Simulation summary

At the r2SCAN+rVV10 level, the KrF2(112)/KNdS2(10-14) interface, fit 2 shows a work of separation (WoS) of 3.72 J/m2, a shortest nearest-neighbor distance across the interface of 1.66 Å and an interface dipole potential of 3.86 eV.